Simulation summary

NaLi2F3 (space group #10), (010) biaxial strain, ε = +1% by DFT-PBE (remark: doubtful) → hole mass (harmonic mean over directions) 2.669 m_e
WMoO6 (space group P21), +2% biaxial strain in the (001) plane by DFT-PBEsol (remark: doubtful) → hole mass (harmonic mean over directions) 1.554 m_e